LaAgOTe [P3m1] by DFT (PBEsol) → unit-cell edge length a 4.224 Å, lattice parameter c 6.503 Å, ρ_calc 6.452 g/cm^3, average distance from each atom to its closest neighbor 2.427 Å
indium gallium arsenide In2GaAs3 [I-4m2], (001) plane strained biaxially by -1.6% by DFT (PBE) → unit-cell edge length a 4.200 Å, lattice parameter c 18.43 Å, ρ_calc 5.354 g/cm^3, average distance from each atom to its closest neighbor 2.581 Å, shortest center-to-vertex distance in the In coordination polyhedron 2.641 Å, maximum first-shell bond length around indium 2.647 Å
rutile NiF2 [P42/mnm], +1.6% biaxial strain in the (001) plane by DFT (PBEsol) → unit-cell edge length a 4.708 Å, lattice parameter c 2.995 Å, ρ_calc 4.837 g/cm^3, average distance from each atom to its closest neighbor 1.996 Å, shortest center-to-vertex distance in the F coordination polyhedron 1.996 Å, maximum first-shell bond length around fluorine 2.009 Å [observed: unstrained NiF2 (P42/mnm): density = 4.7 g/cm³ (298 K); unstrained NiF2 (rutile, P42/mnm): a = 4.65, c = 3.08 Å]
scandium chromium carbide Sc2Cr5C4 [Pbam] by DFT (PBE) → unit-cell edge length a 8.276 Å, lattice parameter b 8.906 Å, lattice parameter c 2.957 Å